Simulation summary

* monoclinic Cl$_2$HfI$_2$ (space group P2/c): LDA (remark: doubtful: it includes the strain energy of another functional's geometry) E$_{form}$ -1.65 eV atom⁻¹
* monoclinic AgAu$_5$In (space group Cm): r2SCAN E$_{form}$ -0.11 eV atom⁻¹
* tetragonal BiIn$_2$Sb (space group I$\bar{4}$2d): r2SCAN E$_{form}$ -0.16 eV atom⁻¹
* tetragonal Cd$_3$MgZn$_4$Zr$_4$ (space group I4mm): HSE06 E$_{form}$ -0.12 eV atom⁻¹
* SrPbS2 (space group R-3m): vdW-DF2 E$_{form}$ -1.61 eV atom⁻¹
* orthorhombic ordered Ta$_{0.25}$Nb$_{0.75}$Mo (space group Pmmm): rSCAN (remark: doubtful: it includes the strain energy of another functional's geometry) E$_{form}$ -0.14 eV atom⁻¹
* tetragonal MnNb$_2$ (space group I4/mcm): HSE06 E$_{form}$ 0.36 eV atom⁻¹
* monoclinic AlBr$_4$HgSnTl (space group Cm): HSE06 E$_{form}$ -0.63 eV atom⁻¹
* Ba2MoO4 (space group I4/mmm): HSE06 E$_{form}$ -2.42 eV atom⁻¹
* hexagonal C$_2$SbTi$_4$Zn (space group P$\bar{6}$m2): HSE06 (remark: doubtful: it includes the strain energy of another functional's geometry) E$_{form}$ -0.71 eV atom⁻¹
* cubic ordered Mg$_{0.5}$Cd$_{0.5}$Cu (space group Fm$\bar{3}$m): HSE06 E$_{form}$ -0.09 eV atom⁻¹
* orthorhombic Cu$_4$K$_3$O$_4$Rb (space group Imm2): HSE06 E$_{form}$ -0.99 eV atom⁻¹